DFT results

| Crystal | Symmetry | Case | Theory | Remark | Energy of the cheapest swap of two unlike atoms [eV] |
|---|---|---|---|---|---|
| Mn6Zn2CN | P4/mmm, tetragonal | - | r2SCAN meta-GGA | - | 1.46 |
| ε-FeSi-type nickel monosilicide | - | - | r2SCAN meta-GGA | - | 1.59 |
| SrLuCuSe3 | Cmcm, orthorhombic | - | r2SCAN meta-GGA | - | 1.84 |
| KLaTe2 | R-3m | - | r2SCAN meta-GGA | - | 1.36 |
| Tl9NdTe6 | I4/m, tetragonal | - | r2SCAN+rVV10 | - | 0.43 |
| Ag2BeSnTe4 | I-4, tetragonal | elements: metals | r2SCAN+rVV10 | - | 0.72 |
| AgZnGaSe3 | Cm, monoclinic | - | r2SCAN+rVV10 | - | 0.16 |
| Au5Al4 | Immm, orthorhombic | - | r2SCAN meta-GGA | - | 0.25 |
| Na2InAlS4 | I-4, tetragonal | - | r2SCAN+rVV10 | - | 0.00 |
| omeiite (OsAs2) | Pnnm, orthorhombic | elements: metals | r2SCAN+rVV10 | - | 6.28 |
| chalcopyrite LiInSe2 | I-42d | - | r2SCAN+rVV10 | - | 1.11 |
| monoclinic tantalum ditelluride | C2/m, monoclinic | - | r2SCAN+rVV10 | - | 3.82 |
| Pd6Ag3Te | P2_1/m, monoclinic | - | r2SCAN meta-GGA | - | 0.01 |
| InAl2N3 | Cmc2_1, orthorhombic | - | r2SCAN meta-GGA | - | 0.90 |
| Al8Sb7P | F-43m, cubic | - | HSE06 hybrid DFT | - | 2.54 |
| L12 CoNi3 | - | - | r2SCAN meta-GGA | - | -0.11 |
| ScMn6Sn4Ge2 | P6/mmm | - | r2SCAN meta-GGA | - | 0.53 |
| olivine-type Mg2GeSe4 | - | - | r2SCAN meta-GGA | - | 1.90 |
| SrAu2Zn4 | P4_2/mnm, tetragonal | - | r2SCAN meta-GGA | - | 0.47 |
| Sr3Ni6Sb4P2 | Immm, orthorhombic | - | r2SCAN meta-GGA | another defect is cheaper | 2.52 |
| Y5SiTe5 | C2/m | - | r2SCAN+rVV10 | - | 0.90 |
| CaHfN2 | R-3m, rhombohedral | - | r2SCAN meta-GGA | - | 1.42 |
| KMgP | P4/nmm | - | r2SCAN meta-GGA | - | 3.85 |
| Fe3Co3Si2 | R3m, rhombohedral | - | r2SCAN meta-GGA | - | 0.00 |